1. otherwise bare anatase TiO₂(001) slab carrying 5.5 adsorbed HCl per nm², 1.28 nm² cell: r2SCAN+rVV10 (remark: a rebuilt layer, which a real surface needn't reach; from a provisional projection; the starting surface has a lower form) ⟨ICOHP⟩ of Cl–Ti bonds, added Cl bound to 1 Ti -3.26 eV, ICOBI bond index of the Cl–Ti bonds, averaged over added Cl with Ti coordination number 1 0.61